DFT results

Ti8Fe3CoIn4 (space group No. 1); DFT-r2SCAN; density: 6.693 g/cm^3; average distance from each atom to its closest neighbor: 2.463 angstrom; unit-cell edge length a: 6.171 angstrom; b lattice parameter: 6.371 angstrom; c-axis length: 7.626 angstrom; mean Co–neighbor distance (9 nearest neighbors): 2.547 angstrom
HfTiAl2 (space group P4/mmm), neutral H interstitial, 32-atom cell, from the pure elements; PET-OMAD-S (machine-learned potential); defect formation energy: -0.07 eV